RPBE run on migration of Ta atoms through the bulk ruthenium lattice (remark: the same calculation in r2SCAN missed its lab check) finished: migration barrier of the pair of substitutional Ta and a vacancy on Ru sites = 2.18 eV